Computed values

Au2 Hg1 S4 Si1, freestanding sheet / r2SCAN / valence band maximum below the vacuum level 5.7 eV
GeSe (germanium monoselenide), freestanding sheet, biaxial strain ε∥ = +2.25% / HSEsol / valence band maximum below the vacuum level 5.4 eV
S1 Se1 Zr1, freestanding sheet / r2SCAN (remark: doubtful) / valence band maximum below the vacuum level 6.2 eV
WSeTe, sheet, +3% biaxial strain in its plane / HSE06 (remark: doubtful) / valence band maximum below the vacuum level 5.0 eV
AuHO2, sheet, -1.5% uniaxial strain along a shortest lattice vector / PBEsol (remark: doubtful) / valence band maximum below the vacuum level 6.5 eV
CoCl2 (cobalt(II) chloride), freestanding sheet, uniaxially strained by -0.75% along a shortest lattice vector / HSE03 / valence band maximum below the vacuum level 7.6 eV
ordered InSe0.5S0.5, freestanding sheet, biaxial strain ε∥ = +1% / PBE+D4 (remark: doubtful) / valence band maximum below the vacuum level 6.0 eV
GeSb2S4, sheet / PBE0@PBE (remark: doubtful) / valence band maximum below the vacuum level 5.6 eV